Simulation summary

At the LAK on r2SCAN geometries level, a Ga atom (bonded to 5 O; 2.65 Å from the defect) at interstitial H (charge -1; as a hydroxyl; nearest metals In at 2.5 Å, Ga at 2.6 Å, In at 2.8 Å, In at 2.8 Å and Zn at 2.9 Å) in amorphous InGaZnO4 of low density (5.53 g/cm³) (remark: such values missed their lab check; a learned potential made the glass; it may ionize in a larger cell; metals trap two of the electrons, and in HSE06 such forms are almost never as stable as charge +1; the sign means little, as η is near 1) shows a ⁷¹Ga quadrupole coupling constant (C_Q) of 12.9 MHz.